Simulation summary

reaction Ru(PhEt)(chd)* → Ru(cyclo[CH2CHCHCHCHCH])(PhEt)* + H* on Ru(0001), PhEt: ethylbenzene, chd: 1,3-cyclohexadiene
functional: harmonic transition-state theory on RPBE//rev-vdW-DF2
remark: the reactant is unbound in this method, so this means little
log₁₀ of the forward rate constant kf (s⁻¹) at 200 °C: 8.8
log₁₀ of the forward rate constant kf (s⁻¹) at 300 °C: 9.6
log₁₀ of the forward rate constant kf (s⁻¹) at 400 °C: 10.2